Simulation summary

DFT (r2SCAN) predicts that NbRhP in Pnma has an ω_max(Γ) without LO-TO splitting of 394 cm⁻¹, a lowest optical phonon frequency of 77 cm⁻¹ and an RMS phonon frequency of 233 cm⁻¹.
DFT (PBEsol) predicts that LaBiO2Cl2 in P4mm has a magnetic moment per atom of 0.00 μB per atom.